an isolated system of one neutral carbon atom and one neutral strontium atom (head-on approach along the lowest potential curve found, at the stated c.m. energy) was studied in scalar-relativistic r2SCAN (remark: not checked against measurements), where its classical turning point at 1 eV equals 1.617 Å, its classical turning point at 3 eV equals 1.484 Å, its classical turning point at 10 eV equals 1.273 Å, its classical turning point at 30 eV equals 1.059 Å, its classical turning point at 100 eV equals 0.824 Å and its classical turning point at 300 eV equals 0.601 Å. Within HSE, a tantalum dopant on a beryllium site in alpha-BeO is found to have a nearest-neighbour distance dNN of Ta (neighbour: O), charge 0 of 1.94 Å, a Ta off-site displacement, q = 0 of 0.32 Å, a nearest-neighbour distance dNN of Ta (neighbour: O), charge -1 of 2.01 Å, a Ta off-site displacement, q = -1 of 0.54 Å, a nearest-neighbour distance dNN of Ta (neighbour: O), charge -3 of 2.00 Å and a Ta off-site displacement, q = -3 of 0.44 Å. Within optB88-vdW//rev-vdW-DF2, cyclo[C(CH2CH3)CH2CH2CH2CH](ads) → cyclo[C(CH2CH3)CH2CH2CHCH](ads) + H(ads) over Si-terminated NiSi2 (111) (remark: the same calculation in rev-vdW-DF2 missed its lab check) is found to have a forward barrier Ea,fwd, referenced to the adsorbed reactant of 1.01 eV and a transition-state energy referenced to the vapor-phase reactant of -0.19 eV. Within RPBE on r2SCAN geometries, In on Pt's site at the intrinsic stacking fault on (111) in Pt in Fm-3m (remark: not checked against measurements) is found to have an E_seg at the site nearest the fault plane, negative for binding of -0.122 eV. The initial uptake of tricarbonyl(trimethylenemethane)ruthenium after the inhibitor aniline (100 Pa; a layer with a one-molecule gap in each cell wherever it stays) on clean Mo(110) compared with amorphous SiO2 with an OH density of 4.1 nm⁻² (precursor pressure at the surface 10 Pa) was studied in transition-state theory on rev-vdW-DF2//r2SCAN+rVV10 (no better than guessing on published processes) (remark: this method missed its lab check on sticking probabilities; first steps on ideal surfaces, not a film's selectivity; one patch of a glass that a learned potential made; the limits are for a further step that takes 1 s or no time; the reference surface relaxed to a lower form; the slab has a lower form; this approach missed its lab check on selectivity; uptake on Mo(110) may be too high), where its log10 uptake-rate ratio, Mo(110) over SiO2, at 250 °C (lower bound) equals 7.9, its log10 uptake-rate ratio, Mo(110) over SiO2, at 350 °C (lower bound) equals 7.5, its upper limit of log10 of the uptake rate on Mo(110) over that on SiO2 at 250 °C equals 10.3 and its upper limit of log10 of the uptake rate on Mo(110) over that on SiO2 at 350 °C equals 11.6. Within r2SCAN+rVV10, the reaction Hf(PMe3)* + PMe3(g) → Hf(PMe3)2* at a top Hf atom (originally bonded to already come out onto the surface, 6.3 Å from its site, and has 6 F) on fluorine-terminated m-HfO2(-111) with a F surface density of 18.3 nm⁻² (reconstructed surface, 1.31 nm² cell) (remark: not checked against measurements; a state may be metastable; the surface has many rebuilt forms, and lower ones may exist; the surface is metastable, as it has a lower form) is found to have a reaction energy of ligand uptake of -1.45 eV. Within rev-vdW-DF2, an ordered monolayer of the thiol C18H38S (R-SH → RS* + ½ H2, R = octadecyl) on adsorbate-free Mo(110) surface (4.77 molecules/nm², 1 per cell) (remark: this kind of calculation missed its lab check; such tilts were far too large) is found to have an angle between the chain axis and the surface normal of 34 degrees. gaseous Sn(C8H15N2)2 (C8H15N2 has SMILES CC(C)(C)N=C1CCC[N-]1) (from the crystal with space group P21/c, 4 formula units per primitive cell) was studied in rev-vdW-DF2, where its total dipole moment μ_tot equals 1.86 D and its mean Sn–N bond distance equals 2.318 Å. A Ga atom (bonded to 5 O at 1.86 to 2.06 Å) in amorphous In-Ga-Zn-O (In:Ga:Zn = 1:2:1) (sample 1, generated by quenching, no defect introduced) was studied in LAK on r2SCAN geometries (remark: such values missed their lab check; a learned potential made the glass), where its C_Q (e²qQ/h) of ⁷¹Ga equals -11.2 MHz. a free-standing (001) film of 6 cation layers cut from monoclinic (P21/c) HfO2 (bare) was studied in one-shot HSE06 on r2SCAN+rVV10 orbitals and geometries (remark: not checked against measurements; the k-mesh can miss a band edge), where its Eea relative to the bulk conduction-band edge (mean of both sides) equals 2.76 eV. Within RPBE//rev-vdW-DF2, the reaction cyclo[CH(SiH3)CHCHCHCH]* → (Cp)* + SiH3* on Si/Ti-terminated C54-TiSi2(131) (axes a < b < c) (remark: not checked against measurements) is found to have a ΔE_rxn (species adsorbed separately) of -1.52 eV. Within r²SCAN, a single interstitial Na atom in a-InGaZnO4 (q = +1, average of the lowest-energy sites of the cells) (remark: a learned potential made the glass) is found to have a net atomic charge of Na from Bader analysis of 0.88 e and a total magnetic moment of 0 μ_B. Within r2SCAN-D4/SMD//B3LYP-D4 with no outer waters, the solution-phase equilibrium NO3⁻ + [Ca(H2O)9]²⁺ ⇌ [Ca(NO3)(H2O)6]⁺ + 3 H2O (solvent: water) (ligand, in any protonation state: nitrate) (remark: the same calculation in ωB97M-V/SMD missed its lab check; the method's mean absolute error on like measurements is 8.8 log units) is found to have a base-10 logarithm of the binding constant K at 25 °C of 5.8. HfCl4 adsorbed on a full inhibitor layer of trimethoxy(propyl)silane (bound by Si(nPr)(OMe)3 + H* → SiC5H13O2* + CH4O; 2.3 per nm²) on hydroxylated monoclinic ZrO2(-111), with 4.5 bridging OH per nm² (1.33 nm² cell) was studied in transition-state theory on optB88-vdW//r2SCAN+rVV10 (remark: not checked against measurements; with estimated vibrations), where its log10 of the first-order rate constant for molecular desorption in s⁻¹ at 150 °C equals 12.4. Within transition-state theory on ωB97M-V//r2SCAN+rVV10, the reaction O-H* + HfCp(NMe2)3 → O-Hf(C5H5)(NMe2)2* + HNMe2 (HfCp(NMe2)3 = (cyclopentadienyl)tris(dimethylamido)hafnium) at a full inhibitor layer of benzotriazole (bound by benzotriazole + OH* → C6H4N3* + H2O; 2.1 per nm²) on amorphous SiO2 with 4.1 OH per nm² (1.45 nm² cell, gas at 10 Pa) (remark: not checked against measurements; from a constrained structure, not a true saddle; one patch of a glass that a learned potential made; the slab has a lower form; the top may be a constrained point on the way into the layer; with estimated vibrations) is found to have a log10 of the net rate per site in s⁻¹ at 150 °C, for this reaction in the absence of competing ones of 4.1, a log10 of the net rate per site in s⁻¹ at 250 °C, for this reaction in the absence of competing ones of 3.1 and a log10 of the net rate per site in s⁻¹ at 350 °C, for this reaction in the absence of competing ones of 1.9. Within r2SCAN+rVV10, wz-GaN:Zn,Si with 16.7% Zn and 16.7% Si as percentages of all cation sites ((0001) thin film under +2% biaxial strain, one quasirandom Ga32Zn8Si8N48 supercell) (remark: not checked against measurements) is found to have a unit-cell edge length a of 3.211 Å and a lattice constant c of 5.075 Å. Within PBEsol on r2SCAN geometries, an extra Cu atom in densified amorphous SiO2 (mean over cells' lowest sites) (remark: not checked against measurements; the glass is a bond-switching model) is found to have a (2+/+) level relative to the valence band maximum of 0.11 eV and a (+/-) level relative to the valence band maximum of 3.77 eV. Within binary-encounter-Bethe (BEB) theory on Hartree-Fock orbitals with an ωB97M-V threshold, gaseous Hf(OH) (name: hydroxohafnium) (remark: not checked against measurements; its ionization threshold is unsure; Hartree-Fock's electronic state may differ from DFT's) is found to have a maximum total EI cross section of 8.00 Å² and an electron ionization (EI) cross-section peak energy of 54 eV. The etch step *PH + HBr(g) → Br (on 2 In) + *PH-H (HBr splitting its H-Br bond) on InP(100)-(2×2), ending in P dimers with one H each (1.39 nm² cell) was studied in r2SCAN+rVV10, where its P-H distance of the newly formed bond in the product equals 1.42 Å. the gas-phase ligand exchange ScBr3 + AlH(CH3)2 → ScHBr2 + Al(CH3)2Br was studied in CCSD(T)//ωB97X-D3(BJ) (remark: not checked against measurements), where its ΔH_rxn at 298 K equals 55.2 kJ/mol. one HCl molecule on free-standing monolayer h-BN with a ten-atom hole (two fused rings) whose 8 rim atoms each carry one H (the relaxed defect's two sides differ, and one is called the upper, in its physisorption well on the way out below) was studied in r2SCAN+rVV10, where its minimum Cl(molecule)–H(membrane) separation equals 2.76 Å, its Cl-H bond length in the molecule equals 1.289 Å, its maximum displacement of the membrane atoms equals 0.53 Å and its total spin magnetic moment equals 0.00 μ_B. Within r2SCAN+rVV10//rev-vdW-DF2, the reaction Ru(cyclo[C(CHCH3)CHCHCHCH])* → Ru* + cyclo[C(CHCH3)CHCHCHCH]* on Al-terminated RuAl(100) precovered with 7.4 Al per nm² (slab cell with a surface area of 1.07 nm²) (remark: the same calculation in rev-vdW-DF2 missed its lab check on clean surfaces' barriers; an adsorbed state may be short-lived; a lower path, on which other bonds change too, may exist; only an estimate, as no saddle converged) is found to have a reverse activation energy relative to the separately adsorbed products of 1.06 eV. Within RPBE, Ru(0001) with Ge in a quarter of its top layer (remark: the added element's arrangement is assumed) is found to have a workfunction of 4.52 eV. a ferroelectric o-phase (Pca21) Hf0.5Zr0.5O2 (001) layer between two grounded Mo (110) contacts (8 cation planes thick, ordered alloy, bcc Mo strained to fit the film, abrupt single-domain model, polarization counted from cubic fluorite, with 1 O added for each outermost cation at its top interface, polarized toward the top interface) was studied in r2SCAN+rVV10 (remark: the same calculation in HSE06 missed its lab check), where its n-type Schottky barrier with polarisation pointing away from the interface equals 1.57 eV, its Schottky barrier for electrons ΦBn (P toward the contact) equals 1.55 eV, its hole SBH at the interface on the tail side of the polarization vector equals 3.04 eV and its p-type Schottky barrier with polarisation pointing towards the interface equals 3.06 eV.